{"compound": "baddeleyite-type HfO2", "system": "aluminum–sulfur defect pair (Al_Hf–S_O), charge 0, spin 1/2, on the O site with 3 Hf at a mean 2.08 Å, about C1 symmetry, nucleus: Hf with 7 O at 2.04 to 2.27 Å, 3.53 Å from the atom with the most spin", "method": "HSE06", "remark": "this charge is never the stable one; the isotropic part lacks core polarization", "¹⁷⁷Hf HFC principal value A_ii (lowest in magnitude) [MHz]": -8.12, "¹⁷⁷Hf HFC principal value A_ii (second largest in magnitude) [MHz]": -9.11, "hafnium-177 hyperfine interaction tensor eigenvalue farthest from zero [MHz]": -9.72}